Computed values

Crystal & System & Theory & Remark & Result \\
\hline
the gas-phase dissociative electron attachment e⁻ + PtOF2 → PtOF⁻ + F & - & r²SCAN-D4//ωB97X-D3(BJ) & not checked against measurements & thermochemical threshold Eth(0 K) -0.58 eV \\
clean monoclinic ZrO2(-111) & ordered monolayer of the sulfonic acid C18H38O3S (R-SO3H → RSO3* + H*, R = octadecyl, H* on a surface anion), coverage 2.25 molecules nm⁻², 1 per surface cell & rev-vdW-DF2 & - & total number of gauche linkages in the tails 0 per cell; average number of bonds formed with the substrate 2 per molecule; average length of the bonds between the molecule's oxygen and surface zirconium 2.25 Å \\